Calculations on an O atom (bonded to 2 In, 1 Ga and 1 Zn; 3.57 Å from the defect) at an O vacancy holding one H (charge -1; as H on metal; the missing O was bonded to 3 In; nearest metals In at 1.9 Å, In at 1.9 Å, In at 2.0 Å, Zn at 2.9 Å and Ga at 3.5 Å) in amorphous InGaZnO4 (cooled at 3 K/ps) with DFT (r2SCAN) (remark: such values missed their lab check; a learned potential made the glass; metals trap two of the electrons, and in HSE06 such forms are almost never as stable as charge +1; includes a lasting rearrangement of the glass) yield a quadrupole coupling C_Q of ¹⁷O of -2.55 MHz and a field-gradient asymmetry η of 0.33.